Computed values

Calculations on Sn2SiGeO8 (P1) with r²SCAN yield a SnSiO4–SnGeO4 mixing energy (Pc endmembers as reference) of 2.349 meV per atom.